Simulation summary

Task: estimate the r2SCAN+rVV10 result for CaSc7In8Te16 (#12).
Answer: crystal density 5.69 g/cm³, decomposition energy (negative if stable) 28 meV atom⁻¹, E_coh 3.91 eV/atom and DOS at the Fermi level 0.07 per eV per atom